DFT results

Crystal, Theory, Shortest bond from adsorbate Al to surface Al [angstrom], Shortest F–Al bond length between adsorbate and surface [angstrom], Al–Cl bond length in the adsorbate [angstrom], Al–F bond length in the adsorbate [angstrom]
AlClF2 adsorbed on the Al-terminated NiAl(100) surface, rev-vdW-DF2, 2.79, 1.84, 2.11, 1.87